Calculated properties

DFT-LDA gives Ir3AgCu2Al2 (Pmmm, #47) a density of electronic states g(E) within roughly 0.2 eV on either side of the Fermi level of 0.412 states/eV per atom.
HSE06+BSE predicts that C5H8F4N2O (C2/c, #15) ((001) plane strained biaxially by -0.75%) has an Eb^exc of the direct-exciton ground state of 3.212 eV and a BSE refractive index at 589 nm of 1.617.
TASK predicts that B1 RbF (remark: doubtful) has a hole conductivity effective mass (directional harmonic mean) of 1.234 m0.
GGA-PBEsol gives Cs2PdF6 (Fm-3m, #225) (in the Fr2PdF6 lattice) an average electron effective mass of 3.44 m0.
MACE-MPA-0 (machine-learned potential) predicts that CrPt4Cu3 (I4/mmm, #139) has a second-order elastic constant C44 of 103.2 GPa, a ν_VRH of 0.317, a polycrystalline P-wave velocity of 4.348 km s⁻¹, a polycrystalline shear wave velocity of 2.251 km s⁻¹ and a Debye temperature ΘD from the average sound velocity of 311.1 K.
r2SCAN+D3(BJ)-ATM predicts that Ca6In2O (Fm-3m, #225) ((110) biaxial strain, ε∥ = +2%, ε⊥ = 0) has a density of electronic states g(E) within roughly 0.2 eV on either side of the Fermi level of 0.999 states/eV per atom, a total energy per atom referenced to zero strain of 6.072 meV per atom and a mean in-plane stress σ∥ (positive = tensile) of 1.750 GPa.
PBEsol+DMFT predicts that CsMnSb (P4/nmm, #129) has a largest lasting magnetic moment of any d shell in the paramagnetic regime of 4.677 μ_B and a largest instantaneous d-electron local moment of 4.713 μ_B.
HSE gives Cd4OS3 (Pmn21, #31) (+3% uniaxial deformation along [100], cell otherwise fixed) an average distance from each atom to its closest neighbor of 2.362 Å, a shortest O nearest-neighbour distance of 2.240 Å and a distance from O to its farthest first-shell neighbor of 2.251 Å.
Experimentally, CsH (Fm-3m) has a band gap of 4.4 eV (at zero pressure). GW (G0W0@PBE) predicts that CsH (Pm-3m, #221) ((111) biaxial strain, ε∥ = +3%, ε⊥ = 0) has a theoretical lowest direct band-gap energy E_dir of 4.457 eV.
DFT-LDA predicts that NaAlSnPbO6 (R3) has an enthalpy of formation of -2.13 eV/atom.
GGA-PBEsol predicts that hexagonal Gd2O3 ((11-20) plane strained biaxially by -0.8%) has a magnetic moment of 2.80 μ_B/atom.
GGA-PBEsol predicts that BaAgAlF6 (P312, #149) (at p = 1.5 GPa) has a threshold energy for strong absorption (10 per micrometer) of 6.264 eV, a reflectance at 589 nm of 4.599 %, a refractive index at 589 nm of 1.546, a k (589 nm) of 0.000, a refractive index at 193 nm of 1.873 and a k (193 nm) of 0.245.